{"formula": "ordered W₀.₅Mo₀.₅Pt", "sg": "Pmm2", "xc": "MACE-MPA-0 (machine-learned potential)", "incompressibility [GPa]": 310}
{"formula": "Ag1 S1 Sb1", "sg": "Pnma", "xc": "GGA-PBEsol", "incompressibility [GPa]": 50}
{"formula": "ordered Cs₀.₅Rb₁.₅AuBi", "sg": "Pm", "xc": "MACE-MPA-0+D3(BJ) (machine-learned potential)", "incompressibility [GPa]": 17}
{"formula": "NbAu4", "sg": "C2/m", "xc": "SevenNet-l3i5 (machine-learned potential)", "incompressibility [GPa]": 150}
{"formula": "F6 Os1 Rb1", "sg": "R-3m", "xc": "GGA-PBEsol", "incompressibility [GPa]": 14}
{"formula": "Mg6 O7 Zn1", "sg": "R-3m", "xc": "PET-MAD-S 1.6 (machine-learned potential)", "incompressibility [GPa]": 163}
{"formula": "Ag1 B1 O4 Zn2", "sg": "I-42m", "xc": "GGA-PBEsol", "incompressibility [GPa]": 164}
{"formula": "Cs4Mg2Zn2As3P", "sg": "Fmm2", "xc": "GGA-PBEsol", "incompressibility [GPa]": 19}